First-principles data

Task: estimate the optB86b-vdW result for ordered W0.5Mo0.5As2Te2 [Pmma, no. 51].
Answer: formation enthalpy -0.07 eV/atom

Q: What does r²SCAN give for NaSr14B5N15 [P4/m, no. 83]?
A: The formation enthalpy is -1.04 eV/atom.